Computed values

* CaBiF5 in C2/c: PBEsol formation energy -3.02 eV/atom
* GaAl3As2PSb in Pm: HSE06 formation energy -0.48 eV/atom
* intermetallic Mo2Pt3Ag3 in Amm2: r2SCAN formation energy 0.24 eV/atom
* intermetallic La4Sc in I4/m: r2SCAN formation energy 0.03 eV/atom